DFT results

| Compound | Symmetry | Case | Functional | Remark | Result |
|---|---|---|---|---|---|
| Ti4CoCu3 | I4mm | (100) surface, 8.6 Å film | DFT-PBEsol | - | DOS within ~0.2 eV of EF 0.861 states/eV per atom |
| PtNi₂ | - | (010)-oriented film, thickness ~11 Å, Co replacing the outermost Ni atoms | DFT-r2SCAN | - | DOS within ~0.2 eV of EF 0.977 states/eV per atom; spin polarization around the Fermi energy -78.43 %; maximum local spin moment 2.244 μB |
| CoCr2Se4 | C2/m | (110) surface, 3.4 Å film | r2SCAN+rVV10 | - | DOS within ~0.2 eV of EF 0.284 states/eV per atom; spin polarization around the Fermi energy 99.99 %; maximum local spin moment 3.055 μB |
| Pt₂CuIn₄ (112̄0) surface | R3̄m | 4.3 Å thin film | DFT-PBEsol | - | DOS within ~0.2 eV of EF 0.585 states/eV per atom |
| TaRh₂ | Cmmm | - | optB88-vdW | - | DOS within ~0.2 eV of EF 0.536 states/eV per atom |
| Hf₃TaMn₄ | P4/mmm | - | DFT-PBEsol | - | DOS within ~0.2 eV of EF 1.023 states/eV per atom; spin polarization around the Fermi energy -17.12 %; Voigt–Reuss–Hill shear modulus 81.50 GPa; Young's modulus (Voigt–Reuss–Hill average) 212.4 GPa; stiffness matrix element C11 343.3 GPa; stiffness matrix element C12 104.4 GPa |
| Sr3Au2Sn2 | C2/m | - | DFT-r2SCAN | - | DOS within ~0.2 eV of EF 0.417 states/eV per atom |
| Sc₅In₂Al | I4/mmm | - | DFT (LDA) | - | DOS within ~0.2 eV of EF 1.259 states/eV per atom |
| ScRhAs (101̄0) surface | P6̄2m | 22.7 Å thin film | r2SCAN+SOC | - | DOS within ~0.2 eV of EF 0.658 states/eV per atom |
| Ni₇Cu₂ (101̄0) surface | P6̄2m | 5.9 Å thin film | BEEF-vdW | - | DOS within ~0.2 eV of EF 1.567 states/eV per atom; spin polarization around the Fermi energy -77.27 %; maximum local spin moment 0.740 μB |
| BaY2S3 | P-3m1 | (10-10) surface, 3.4 Å film | DFT-HSE06 | - | DOS within ~0.2 eV of EF 0.662 states/eV per atom |
| Fe₂TlSe₂ (100) surface | I4/mmm | 7.2 Å thin film | DFT-r2SCAN | - | DOS within ~0.2 eV of EF 0.310 states/eV per atom; spin polarization around the Fermi energy -52.04 %; maximum local spin moment 3.181 μB |
| MoVC₂ (101̄0) surface | P3̄m1 | 9.9 Å thin film | DFT (LDA) | - | DOS within ~0.2 eV of EF 0.586 states/eV per atom |
| MgSc₅Ir₄ (110) surface | P4/mmm | 6.6 Å thin film | DFT-r2SCAN | - | DOS within ~0.2 eV of EF 0.680 states/eV per atom |
| ordered Hf₁.₅Zr₀.₅BiP (112̄0) surface | P3m1 | 7.6 Å thin film | DFT-r2SCAN | - | DOS within ~0.2 eV of EF 0.559 states/eV per atom |
| fcc palladium | - | - | DFT-r2SCAN | - | DOS within ~0.2 eV of EF 2.162 states/eV per atom; average electron speed at the Fermi level 2.928 10⁵ m/s |
| Zr₃Rh₂AuAl₃ (101̄0) surface | P6̄2m | 12.5 Å thin film | r2SCAN+SOC | - | DOS within ~0.2 eV of EF 0.575 states/eV per atom |
| CaCuSn | P6̄2m | - | optB88-vdW | - | DOS within ~0.2 eV of EF 0.436 states/eV per atom |
| Co₃Si (001) surface | Cmcm | 5.5 Å thin film | DFT-PBEsol | - | DOS within ~0.2 eV of EF 1.241 states/eV per atom; spin polarization around the Fermi energy -48.61 %; maximum local spin moment 1.735 μB |
| Hf₂Zr₃C₂N₃ (001) surface | I4/mmm | 11.4 Å thin film | HSEsol | - | DOS within ~0.2 eV of EF 0.289 states/eV per atom |
| thorium disilicide (101̄1) surface | P6/mmm | 10.7 Å thin film | GAM | doubtful | DOS within ~0.2 eV of EF 0.687 states/eV per atom |
| Ta₂Mo₉ (001) surface | P1̄ | 13.6 Å thin film | r2SCAN+SOC | - | DOS within ~0.2 eV of EF 0.697 states/eV per atom |
| Ba₂Pt (112̄0) surface | R3̄m | 6.8 Å thin film | DFT-r2SCAN | - | DOS within ~0.2 eV of EF 0.608 states/eV per atom |
| ScCoC2 | P4/nmm | (100) surface, 5.0 Å film | HISS | - | DOS within ~0.2 eV of EF 0.192 states/eV per atom |
| Zr₃Ir (100) surface | I4̄2m | 13.3 Å thin film | DFT-PBEsol | - | DOS within ~0.2 eV of EF 1.227 states/eV per atom |
| Ti₂CrCo (110) surface | P4/mmm | 10.4 Å thin film | DFT-PBEsol | - | DOS within ~0.2 eV of EF 0.990 states/eV per atom; spin polarization around the Fermi energy -21.75 %; maximum local spin moment 2.126 μB |
| YZrAs (100) surface | P4/nmm | 8.1 Å thin film | vdW-DF-cx | - | DOS within ~0.2 eV of EF 1.210 states/eV per atom |
| gold | R3̄m | - | rev-vdW-DF2 | - | DOS within ~0.2 eV of EF 0.299 states/eV per atom; average electron speed at the Fermi level 12.53 10⁵ m/s |
| DyCd₂ | P6/mmm | - | SCAN+rVV10 | - | DOS within ~0.2 eV of EF 1.859 states/eV per atom; average electron speed at the Fermi level 1.843 10⁵ m/s; spin polarization around the Fermi energy -69.77 %; maximum local spin moment 4.559 μB |
| BaNi₃ (112̄0) surface | R3̄m | 12.2 Å thin film | BEEF-vdW | - | DOS within ~0.2 eV of EF 1.189 states/eV per atom |
| Sc₄PtNi₂Au (101̄0) surface | R3̄m | 6.6 Å thin film | DFT-HSE06 | - | DOS within ~0.2 eV of EF 0.512 states/eV per atom |
| V₂CuGa (010) surface | P2₁/m | 9.4 Å thin film | r2SCAN+SOC | - | DOS within ~0.2 eV of EF 0.669 states/eV per atom |